With r2SCAN+rVV10, we obtain for the reaction OH* + EtOH → OEt* + H2O (surface group's replacement) on hydroxylated wz-ZnO(0001) with 5.6 bridging OH per nm² (surface cell area 1.08 nm²) (remark: the polar slab has an unscreened field; the saddle covers only a later part of the step) a Zn-O distance at the transition state (a bond that the reaction forms) of 2.07 Å, a H-O distance at the transition state (a bond that the reaction forms, shorter of two) of 0.96 Å, a H-O distance at the transition state (a bond that the reaction forms, longer of two) of 1.04 Å, a O-H distance at the transition state (a bond that the reaction breaks, shorter of two) of 1.51 Å, a O-H distance at the transition state (a bond that the reaction breaks, longer of two) of 2.30 Å and a Zn-O distance at the transition state (a bond that the reaction breaks, shortest of 3) of 2.00 Å.